Simulation summary

[scalar-relativistic Hartree-Fock] pair of neutral Mg and Bi atoms in vacuum, lowest electronic state found, head-on collision, by centre-of-mass energy (remark: not checked against measurements): classical turning point at 300 eV = 0.821 Å, classical turning point at 1000 eV = 0.571 Å, classical turning point at 3000 eV = 0.3944 Å
[scalar-relativistic r2SCAN] pair of neutral P and Ti atoms in vacuum, lowest electronic state found, head-on collision, by centre-of-mass energy (remark: not checked against measurements): classical turning point at 300 eV = 0.688 Å, classical turning point at 1000 eV = 0.447 Å, classical turning point at 3000 eV = 0.2919 Å
[scalar-relativistic ωB97M-V] an isolated pair of neutral He and Ge atoms, lowest electronic state found, head-on collision, by centre-of-mass energy (remark: not checked against measurements): classical turning point at 1000 eV = 0.2293 Å, classical turning point at 3000 eV = 0.130 Å
[scalar-relativistic Hartree-Fock] pair of neutral Re and Bi atoms in vacuum, lowest electronic state found, head-on collision, by centre-of-mass energy (remark: not checked against measurements): classical turning point at 300 eV = 1.051 Å, classical turning point at 1000 eV = 0.794 Å, classical turning point at 3000 eV = 0.597 Å
[scalar-relativistic CCSD(T)] an isolated pair of neutral Ti and Ge atoms, lowest electronic state found, head-on collision, by centre-of-mass energy (remark: not checked against measurements): classical turning point at 1 eV = 1.832 Å, classical turning point at 3 eV = 1.718 Å, classical turning point at 10 eV = 1.517 Å, classical turning point at 100 eV = 1.006 Å, classical turning point at 300 eV = 0.758 Å, classical turning point at 1000 eV = 0.530 Å
[scalar-relativistic ωB97M-V] pair of neutral Be and Cu atoms in vacuum, lowest electronic state found, head-on collision, by centre-of-mass energy (remark: not checked against measurements): classical turning point at 1 eV = 1.504 Å, classical turning point at 3 eV = 1.367 Å, classical turning point at 10 eV = 1.134 Å, classical turning point at 30 eV = 0.896 Å, classical turning point at 100 eV = 0.666 Å, classical turning point at 300 eV = 0.4741 Å
[scalar-relativistic CCSD(T)] pair of neutral Mg and Cl atoms in vacuum, lowest electronic state found, head-on collision, by centre-of-mass energy (remark: not checked against measurements): classical turning point at 1000 eV = 0.3995 Å, classical turning point at 3000 eV = 0.2417 Å
[scalar-relativistic LDA] pair of neutral Ni and Cd atoms in vacuum, lowest electronic state found, head-on collision, by centre-of-mass energy (remark: not checked against measurements): classical turning point at 1 eV = 1.883 Å, classical turning point at 3 eV = 1.742 Å, classical turning point at 10 eV = 1.555 Å, classical turning point at 30 eV = 1.339 Å, classical turning point at 100 eV = 1.082 Å, classical turning point at 300 eV = 0.840 Å
[scalar-relativistic CCSD(T)] pair of neutral Rb and W atoms in vacuum, lowest electronic state found, head-on collision, by centre-of-mass energy (remark: not checked against measurements; lacks spin-orbit coupling, which matters here): classical turning point at 3 eV = 2.059 Å, classical turning point at 10 eV = 1.769 Å, classical turning point at 30 eV = 1.491 Å, classical turning point at 100 eV = 1.191 Å
[scalar-relativistic LDA] pair of neutral O and Na atoms in vacuum, lowest electronic state found, head-on collision, by centre-of-mass energy (remark: not checked against measurements): classical turning point at 1000 eV = 0.2918 Å, classical turning point at 3000 eV = 0.1638 Å
[scalar-relativistic r2SCAN] pair of neutral Al and Cd atoms in vacuum, lowest electronic state found, head-on collision, by centre-of-mass energy (remark: not checked against measurements): classical turning point at 1 eV = 2.089 Å, classical turning point at 3 eV = 1.881 Å, classical turning point at 10 eV = 1.582 Å, classical turning point at 30 eV = 1.290 Å, classical turning point at 100 eV = 1.010 Å, classical turning point at 300 eV = 0.774 Å
[scalar-relativistic CCSD(T)] pair of neutral O and Ru atoms in vacuum, lowest electronic state found, head-on collision, by centre-of-mass energy (remark: not checked against measurements): classical turning point at 1000 eV = 0.4429 Å
[scalar-relativistic ωB97M-V] pair of neutral Cr and Xe atoms in vacuum, lowest electronic state found, head-on collision, by centre-of-mass energy (remark: not checked against measurements): classical turning point at 1000 eV = 0.619 Å, classical turning point at 3000 eV = 0.440 Å
[scalar-relativistic PBE0] pair of neutral F and V atoms in vacuum, lowest electronic state found, head-on collision, by centre-of-mass energy (remark: not checked against measurements): classical turning point at 1000 eV = 0.383 Å, classical turning point at 3000 eV = 0.2366 Å
[scalar-relativistic r2SCAN] pair of neutral Xe and Pb atoms in vacuum, lowest electronic state found, head-on collision, by centre-of-mass energy (remark: not checked against measurements; lacks spin-orbit coupling, which matters here): classical turning point at 1 eV = 2.587 Å, classical turning point at 3 eV = 2.330 Å, classical turning point at 10 eV = 2.000 Å, classical turning point at 30 eV = 1.680 Å, classical turning point at 100 eV = 1.339 Å
[scalar-relativistic LDA] pair of neutral Sc and Os atoms in vacuum, lowest electronic state found, head-on collision, by centre-of-mass energy (remark: not checked against measurements; lacks spin-orbit coupling, which matters here): classical turning point at 1 eV = 1.513 Å, classical turning point at 3 eV = 1.477 Å, classical turning point at 10 eV = 1.389 Å, classical turning point at 30 eV = 1.250 Å, classical turning point at 100 eV = 1.043 Å
[scalar-relativistic Hartree-Fock] pair of neutral B and Hf atoms in vacuum, lowest electronic state found, head-on collision, by centre-of-mass energy (remark: not checked against measurements; lacks spin-orbit coupling, which matters here): classical turning point at 1 eV = 1.669 Å, classical turning point at 3 eV = 1.562 Å, classical turning point at 10 eV = 1.314 Å, classical turning point at 30 eV = 1.064 Å, classical turning point at 100 eV = 0.823 Å, classical turning point at 300 eV = 0.611 Å
[scalar-relativistic Hartree-Fock] pair of neutral Zr and Rh atoms in vacuum, lowest electronic state found, head-on collision, by centre-of-mass energy (remark: not checked against measurements): classical turning point at 1 eV = 1.978 Å, classical turning point at 3 eV = 1.757 Å, classical turning point at 10 eV = 1.562 Å, classical turning point at 30 eV = 1.359 Å, classical turning point at 100 eV = 1.123 Å, classical turning point at 300 eV = 0.907 Å
[scalar-relativistic PBE0] pair of neutral Ge and Ag atoms in vacuum, lowest electronic state found, head-on collision, by centre-of-mass energy (remark: not checked against measurements): classical turning point at 1 eV = 1.885 Å, classical turning point at 3 eV = 1.777 Å, classical turning point at 10 eV = 1.585 Å, classical turning point at 30 eV = 1.363 Å, classical turning point at 100 eV = 1.110 Å, classical turning point at 300 eV = 0.878 Å
[scalar-relativistic r2SCAN] pair of neutral Pd and Sb atoms in vacuum, lowest electronic state found, head-on collision, by centre-of-mass energy (remark: not checked against measurements): classical turning point at 1000 eV = 0.715 Å, classical turning point at 3000 eV = 0.517 Å
[scalar-relativistic ωB97M-V] pair of neutral Xe and Tl atoms in vacuum, lowest electronic state found, head-on collision, by centre-of-mass energy (remark: not checked against measurements): classical turning point at 300 eV = 1.056 Å, classical turning point at 1000 eV = 0.789 Å, classical turning point at 3000 eV = 0.578 Å
[scalar-relativistic r2SCAN] pair of neutral C and Br atoms in vacuum, lowest electronic state found, head-on collision, by centre-of-mass energy (remark: not checked against measurements): classical turning point at 1 eV = 1.375 Å, classical turning point at 3 eV = 1.321 Å, classical turning point at 10 eV = 1.202 Å, classical turning point at 30 eV = 1.037 Å, classical turning point at 100 eV = 0.808 Å, classical turning point at 300 eV = 0.578 Å
[scalar-relativistic r2SCAN] pair of neutral Co and Ta atoms in vacuum, lowest electronic state found, head-on collision, by centre-of-mass energy (remark: not checked against measurements; r2SCAN's free Co atom has a configuration that isn't the lowest in CCSD(T); lacks spin-orbit coupling, which matters here): classical turning point at 1 eV = 1.586 Å, classical turning point at 3 eV = 1.529 Å, classical turning point at 10 eV = 1.409 Å, classical turning point at 30 eV = 1.250 Å, classical turning point at 100 eV = 1.039 Å
[scalar-relativistic MP2] pair of neutral Li and Te atoms in vacuum, lowest electronic state found, head-on collision, by centre-of-mass energy (remark: not checked against measurements): classical turning point at 1000 eV = 0.337 Å, classical turning point at 3000 eV = 0.2042 Å